First-principles data

rs-GaN with 25 cation% Zn and 12.5 cation% Nb, zero pressure, one Ga30Zn12Nb6N48 SQS / r2SCAN+rVV10 / CN_eff(Ga) 5.7 / average bond length lav of Ga 2.106 Å / CN_eff(Nb) 5.3 / average bond length lav of Nb 2.075 Å / CN_eff(Zn) 5.8 / average bond length lav of Zn 2.194 Å
cubic zinc-blende GaN with 4.17% of the cations substituted by Ca and 4.17% by Zr, zero pressure, one Ga44Ca2Zr2N48 SQS / r2SCAN+rVV10 / CN_eff(Ga) 4.0 / average bond length lav of Ga 1.950 Å / CN_eff(Zr) 4.0 / average bond length lav of Zr 2.058 Å / CN_eff(Ca) 4.0 / average bond length lav of Ca 2.227 Å
cubic zinc-blende GaN with 16.7% of the cations substituted by Sr and 16.7% by Zr, zero pressure, one Ga32Sr8Zr8N48 SQS / r2SCAN+rVV10 / CN_eff(Ga) 3.9 / average bond length lav of Ga 1.968 Å / CN_eff(Zr) 4.0 / average bond length lav of Zr 2.081 Å / CN_eff(Sr) 4.0 / average bond length lav of Sr 2.431 Å
polar orthorhombic (Pca21) Hf0.5Zr0.5O2 with Ga on 18.8% of the cation sites and compensating vacancies on 4.69% of the O sites, stress-free, one quasi-random Hf13Zr13Ga6O61 cell / r2SCAN+rVV10 / CN_eff(Ga) 4.7 / average bond length lav of Ga 1.937 Å / CN_eff(Hf) 6.3 / average bond length lav of Hf 2.110 Å / CN_eff(Zr) 6.5 / average bond length lav of Zr 2.136 Å
GaN:Zn (layered hexagonal, planarity enforced, Zn = 18.8% of cations, compensating V_N = 6.25% of N sites), zero pressure, one Ga39Zn9N45 SQS / r2SCAN+rVV10 / CN_eff(Ga) 3.7 / average bond length lav of Ga 1.955 Å / CN_eff(Zn) 3.4 / average bond length lav of Zn 2.007 Å / CN_eff(N) 3.9 / average bond length lav of N 1.961 Å
Yb-doped rocksalt GaN with 4.17% of the cation sites substituted, zero pressure, one Ga46Yb2N48 SQS / r2SCAN+rVV10 / CN_eff(Ga) 5.9 / average bond length lav of Ga 2.111 Å / CN_eff(Yb) 6.0 / average bond length lav of Yb 2.251 Å / CN_eff(N) 5.9 / average bond length lav of N 2.115 Å
perovskite modification of NdGaO3, orthorhombic Pnma crystal, free of mechanical stress / r2SCAN+rVV10 (remark: not checked against measurements) / CN_eff(Ga) 6 / Δr_max(Ga) from the ideal site 0.00 Å / Δr_max(O) from the ideal site 0.45 Å
Zn and Si co-doped wurtzite GaN (12.5% and 12.5% of cation sites, respectively), zero pressure, one Ga36Zn6Si6N48 SQS / r2SCAN+rVV10 / CN_eff(Ga) 3.9 / average bond length lav of Ga 1.937 Å / CN_eff(Si) 3.9 / average bond length lav of Si 1.776 Å / CN_eff(Zn) 3.9 / average bond length lav of Zn 2.007 Å
m-Hf0.5Zr0.5O2 (space group P21/c) with substitutional Ga at 6.25% of cation sites and F at 3.12% of anion sites, zero pressure, one Hf15Zr15Ga2O62F2 SQS / r2SCAN+rVV10 / CN_eff(Ga) 5.5 / average bond length lav of Ga 1.996 Å / CN_eff(Hf) 6.7 / average bond length lav of Hf 2.123 Å / CN_eff(Zr) 6.6 / average bond length lav of Zr 2.135 Å
antipolar Pbca phase of ZrO2 with 3.12% cation-site Ga and 1.56% anion-site F substitution, zero pressure, one Zr31GaO63F SQS / r2SCAN+rVV10 / CN_eff(Ga) 5.2 / average bond length lav of Ga 2.014 Å / CN_eff(Zr) 6.8 / average bond length lav of Zr 2.148 Å / CN_eff(O) 3.4 / average bond length lav of O 2.142 Å
layered hexagonal phase of GaN with an yttrium cation fraction of 33.3%, constrained to stay flat, εxx = εyy = -2% referred to the wurtzite phase's (0001) plane, one SQS realization, Ga32Y16N48 / r2SCAN+rVV10 / CN_eff(Ga) 3.2 / average bond length lav of Ga 1.872 Å / CN_eff(Y) 4.1 / average bond length lav of Y 2.213 Å / CN_eff(N) 2.8 / average bond length lav of N 1.919 Å
In-doped rocksalt Ga0.75Sc0.25N with 2.08% of the cation sites substituted, zero pressure, one Ga35Sc12InN48 SQS / r2SCAN+rVV10 / CN_eff(Ga) 5.9 / average bond length lav of Ga 2.127 Å / CN_eff(Sc) 6.0 / average bond length lav of Sc 2.194 Å / CN_eff(In) 5.9 / average bond length lav of In 2.220 Å
Mg and Ta co-doped wurtzite GaN (8.33% and 4.17% of cation sites, respectively), zero pressure, one Ga42Mg4Ta2N48 SQS / r2SCAN+rVV10 / CN_eff(Ga) 4.0 / average bond length lav of Ga 1.946 Å / CN_eff(Mg) 4.0 / average bond length lav of Mg 2.043 Å / CN_eff(Ta) 3.9 / average bond length lav of Ta 1.942 Å
ZrO2 in the tetragonal P42/nmc phase with 6.25% gallium and 6.25% vanadium substitution on the cation sublattice, zero pressure, one Zr28Ga2V2O64 SQS / r2SCAN+rVV10 (remark: the tetragonal cell is distorted, and is tetragonal only on average) / CN_eff(Ga) 4.9 / average bond length lav of Ga 1.935 Å / CN_eff(Zr) 6.5 / average bond length lav of Zr 2.143 Å / CN_eff(V) 4.0 / average bond length lav of V 1.735 Å
Zn and Si co-doped wurtzite GaN (16.7% and 16.7% of cation sites, respectively), (0001) film, biaxial strain ε = +2%, one quasi-random cation arrangement in a Ga32Zn8Si8N48 cell / r2SCAN+rVV10 / CN_eff(Ga) 3.9 / average bond length lav of Ga 1.953 Å / CN_eff(Zn) 3.8 / average bond length lav of Zn 2.029 Å / CN_eff(Si) 3.9 / average bond length lav of Si 1.785 Å
layered hexagonal phase of GaN with an yttrium cation fraction of 16.7%, constrained to stay flat, εxx = εyy = +2% referred to the wurtzite phase's (0001) plane, one SQS realization, Ga40Y8N48 / r2SCAN+rVV10 / CN_eff(Ga) 3.2 / average bond length lav of Ga 1.908 Å / CN_eff(Y) 4.4 / average bond length lav of Y 2.215 Å / CN_eff(N) 3.1 / average bond length lav of N 1.928 Å